First-principles data

## orthorhombic CaCuBi (Pnma), (010) facet, 11.5 Å thick film
r2SCAN results
ionization energy: 3.67 eV

## tetragonal Cs2NiH4 (I4/mmm), (100) facet, 6.1 Å thick film
HSEsol results
ionization energy: 4.02 eV

## trigonal TlCdInBr6 (P312), (11-20) facet, 7.0 Å thick film
HSE06 results
ionization energy: 7.84 eV

## TlTaF6 (Fm-3m), (001) surface, 9.4 Å film
HISS results
ionization energy: 9.72 eV

## orthorhombic AgIn2SbTe2 (Cmc21), (110) facet, 13.7 Å thick film
r2SCAN results
ionization energy: 4.65 eV

## monoclinic TlHfS2F (P21/m), (010) facet, 12.7 Å thick film
LDA results
ionization energy: 5.66 eV

## rhombohedral MgPb3S2Se2 (R3m), (11-20) facet, 8.2 Å thick film
HISS+SOC results
ionization energy: 5.48 eV

## PbZrF6 (Cmme), (110) surface, 15.6 Å film
sX-LDA results
ionization energy: 9.93 eV

## triclinic KGeTe3 (P-1), (001) facet, 19.6 Å thick film
PBEsol results
ionization energy: 3.77 eV

## monoclinic Be2HgZnSe4 (Cm), (010) facet, 5.8 Å thick film
r2SCAN results
ionization energy: 6.01 eV

## orthorhombic Mn2ZrWO8 (Cmmm), (010) facet, 10.5 Å thick film
PBEsol results
remark: not the ground state
ionization energy: 6.02 eV

## BaCuAs (I41md), (100) surface, 4.4 Å film
r2SCAN results
ionization energy: 1.59 eV

## rhombohedral CdHg2Zn2S5 (R3m), (11-20) facet, 4.0 Å thick film
PBEsol+D3(BJ) results
ionization energy: 5.90 eV

## ilmenite NiTiO3, (11-20) facet, 7.5 Å thick film
HSE06 results
remark: not the ground state
ionization energy: 7.57 eV

## Be3N2, (10-10) film, about 7 Å thick, with Mg for the outermost Be
HSE06 results
ionization energy: 3.72 eV

## cubic Fr2ScInCl6 (Fm-3m), (110) facet, 15.4 Å thick film
HSE06 results
ionization energy: 6.47 eV

## ScSbTe3 (Pnma), (010) surface, 4.2 Å film
r2SCAN results
ionization energy: 5.62 eV

## orthorhombic In4GaP4Sb (Imm2), (100) facet, 4.2 Å thick film
HSE06 results
ionization energy: 4.94 eV

## TiSn2S2Se4 (C2/m), sheet, 2 layers
r2SCAN+D3(BJ) results
ionization energy: 5.98 eV

## rhombohedral BiSbSeTe2 (R-3m), two-dimensional (2D) nanosheet, 3-layer stack
rev-vdW-DF2 results
remark: doubtful
ionization energy: 5.10 eV

## tetragonal ScCuOS (P4/nmm), (100) facet, 10.8 Å thick film
PBEsol results
remark: doubtful: the cells may differ in a second way, such as a distortion that only some of them made, so their differences needn't come from the stated change
ionization energy: 4.26 eV

## orthorhombic Pd2S3 (Pmmn), two-dimensional (2D) nanosheet, layer count 1
vdW-DF-cx results
ionization energy: 4.82 eV

## CuInS2, (010) film, about 8 Å thick (on the ordered crystal's own axes), with Se for the outermost S
MGGAC results
ionization energy: 5.43 eV

## orthorhombic RbBaBr3 (Pmmn), (100) facet, 9.8 Å thick film
PBEsol+D3(BJ) results
ionization energy: 5.44 eV